Calculated properties

Mg2Al2Ta2O9 (space group P-3c1); r2SCAN; volume 10.0 Å³/atom
BaSr2PbTe4 (space group Cmmm); r2SCAN; net magnetic moment 0.00 μB/atom
Rb4Zn7Pb6Sb10 (space group R3c); HSE06; calculated band gap 0.33 eV
InSnTaO6 (space group P42nm), temperature: 300; Boltzmann equation in the hybrid HSE06; mean lattice thermal conductivity at 300 K by the Boltzmann equation in HSE06 16.36 W/(m K); lattice thermal conductivity in its worst direction at 300 K by the Boltzmann equation in HSE06 16.10 W/(m K); ratio of the best direction's lattice thermal conductivity to the worst's at 300 K by the Boltzmann equation in HSE06 1.05; mean width of the phonons, as a share of their frequency, at 300 K by the Boltzmann equation in HSE06 1.45 %; share of the lattice thermal conductivity that is tunnelling between modes at 300 K by the Boltzmann equation in HSE06 3.60 %
(ClF2)(PF6) (space group C2/c); r2SCAN+rVV10; shear modulus 7 GPa; Young's modulus 17 GPa
Nb4BAs3 (space group P63/mmc), (20-21) surface; PBEsol; surface energy 2.37 J/m2
Al20Si4P15 (space group Pmma), wavelength: 555, thickness: 200; r2SCAN; least plasma energy over polarisations 0.01 eV; ratio of the second-greatest to the greatest of the three principal plasma energies 0.92; reflectance at 555 nm 26 %; plasmonic quality −ε1/ε2 at 555 nm 0.00; lightness L* 58; redness a* -3
DyInO3 (space group R-3), temperature: 300; r2SCAN; lattice thermal conductivity along c at 300 K by the Boltzmann equation in r2SCAN 9.31 W/(m K)